Mo$_2$TiC$_3$ in P$\bar{6}$m2, #187, +1.5% biaxial strain in the (0001) plane by DFT (PBEsol) → theoretical band gap 0.00 eV